At the r2SCAN meta-GGA level, MoTi5 in P-1, triclinic shows an average Bader charge of Ti of 0.33 e and an average Bader charge of Mo of -1.67 e.

At the r2SCAN meta-GGA level, Hg3TeO6 in Ia-3, cubic shows an average Bader charge of Hg of 1.08 e, an average Bader charge of Te of 3.36 e and an average Bader charge of O of -1.10 e.

According to r2SCAN+rVV10, CuPbTlBr4 in P21/m, monoclinic has an average Bader charge of Tl of 0.72 e, an average Bader charge of Pb of 1.22 e, an average Bader charge of Cu of 0.50 e and an average Bader charge of Br of -0.61 e.

At the r2SCAN meta-GGA level, Ti2TaP2 in P4/mbm shows an average Bader charge of Ti of 1.32 e, an average Bader charge of Ta of 0.54 e and an average Bader charge of P of -1.59 e.

At the r2SCAN meta-GGA level, V4PbBa3O14 in P-1, triclinic shows an average Bader charge of Ba of 1.68 e, an average Bader charge of Pb of 1.51 e, an average Bader charge of V of 2.23 e and an average Bader charge of O of -1.10 e.

At the r2SCAN meta-GGA level, Al2In2RhSr in Pmma, orthorhombic shows an average Bader charge of Sr of 1.31 e, an average Bader charge of Rh of -2.99 e, an average Bader charge of In of -0.35 e and an average Bader charge of Al of 1.19 e.

According to r2SCAN meta-GGA, Ta8NbW2 in C2/m has an average Bader charge of Ta of 0.20 e, an average Bader charge of Nb of 0.17 e and an average Bader charge of W of -0.90 e.

At the r2SCAN+rVV10 level, C10H13BrO4S in P-1, triclinic shows an average Bader charge of C of 0.17 e, an average Bader charge of H of 0.07 e, an average Bader charge of O of -1.28 e, an average Bader charge of S of 2.58 e and an average Bader charge of Br of -0.13 e.

At the r2SCAN+rVV10 level, InCdF3 in C2/m, monoclinic shows an average Bader charge of Cd of 1.50 e, an average Bader charge of In of 0.88 e and an average Bader charge of F of -0.79 e.

According to r2SCAN+rVV10, TaSbSe4 in C2/m, monoclinic has an average Bader charge of Ta of 1.89 e, an average Bader charge of Sb of 1.10 e and an average Bader charge of Se of -0.75 e.

According to r2SCAN+rVV10, Pb2SrI6 in C2/m, monoclinic has an average Bader charge of Sr of 1.53 e, an average Bader charge of Pb of 1.00 e and an average Bader charge of I of -0.59 e.

According to r2SCAN meta-GGA, IrTl2F6 in P-3m1, trigonal has an average Bader charge of Tl of 0.93 e, an average Bader charge of Ir of 2.13 e and an average Bader charge of F of -0.66 e.

At the r2SCAN+rVV10 level, MnCdMgTe3 in P3m1, trigonal shows an average Bader charge of Mg of 1.60 e, an average Bader charge of Cd of 0.60 e, an average Bader charge of Mn of 0.99 e and an average Bader charge of Te of -1.06 e.

At the r2SCAN meta-GGA level, CuAg3Se2 in I4132, cubic shows an average Bader charge of Ag of 0.30 e, an average Bader charge of Cu of 0.30 e and an average Bader charge of Se of -0.60 e.

According to r2SCAN meta-GGA, Rh3Sc4 in R-3m, rhombohedral has an average Bader charge of Sc of 1.49 e and an average Bader charge of Rh of -1.99 e.

At the r2SCAN meta-GGA level, CrMg2N3 in Cmc21, orthorhombic shows an average Bader charge of Mg of 1.71 e, an average Bader charge of Cr of 1.79 e and an average Bader charge of N of -1.74 e.

According to r2SCAN meta-GGA, Nb2TaO6 in P42/mnm, tetragonal has an average Bader charge of Ta of 2.97 e, an average Bader charge of Nb of 2.32 e and an average Bader charge of O of -1.27 e.

At the r2SCAN meta-GGA level, Al2Fe3Mn in Cmmm, orthorhombic shows an average Bader charge of Mn of -0.21 e, an average Bader charge of Fe of -0.64 e and an average Bader charge of Al of 1.06 e.

At the r2SCAN meta-GGA level, AmScRa2O6 in Fm-3m, cubic shows an average Bader charge of Ra of 1.61 e, an average Bader charge of Sc of 2.09 e, an average Bader charge of Am of 2.39 e and an average Bader charge of O of -1.28 e.

According to r2SCAN meta-GGA, Ir5CoV2 in Pbam, orthorhombic has an average Bader charge of V of 1.38 e, an average Bader charge of Co of 0.18 e and an average Bader charge of Ir of -0.59 e.

At the r2SCAN meta-GGA level, Sc2Ni3Pt3 in Pmmm shows an average Bader charge of Sc of 1.63 e, an average Bader charge of Ni of -0.13 e and an average Bader charge of Pt of -0.96 e.

At the r2SCAN+rVV10 level, Y3C2 in P-3m1, trigonal shows an average Bader charge of Y of 1.53 e and an average Bader charge of C of -2.29 e.

According to r2SCAN+U, RbBaVF6 in P3m1 has an average Bader charge of Rb of 0.90 e, an average Bader charge of Ba of 1.76 e, an average Bader charge of V of 2.10 e and an average Bader charge of F of -0.79 e.

At the r2SCAN meta-GGA level, Ga2ZnLa in Cmcm, orthorhombic shows an average Bader charge of La of 1.36 e, an average Bader charge of Zn of -0.27 e and an average Bader charge of Ga of -0.54 e.